| Crystal | Symmetry | Method | Energy relative to the composition-weighted average of Sn3Ge5 and Sn3C5 in their P-43m forms [meV atom⁻¹] |
|---|---|---|---|
| rhombohedral C3 Ge2 Sn3 | R3m | revTPSS | 36.62 |